Computed values

4H-carborundum (P6$_3$mc), B-S pair (B$_\text{C}$–S$_\text{C}$), lowest-energy structure taken separately for each charge | HSE06 (remark: not checked against measurements) | lowest principal value of the elastic dipole (positive if it expands the crystal) (charge -1, Fermi level at the valence band top) 20.7 eV | middle principal value of the elastic dipole (positive if it expands the crystal) (charge -1, Fermi level at the valence band top) 23.6 eV | highest principal value of the elastic dipole (positive if it expands the crystal) (charge -1, Fermi level at the valence band top) 25.4 eV
monoclinic hafnium(IV) oxide, Ca-Nb pair (Ca$_\text{Hf}$–Nb$_\text{Hf}$), charge -1, atom: Ca with 7 O at 2.20 to 2.39 Å, part of the defect | r²SCAN | Bader charge of Ca (ground state) 1.57 e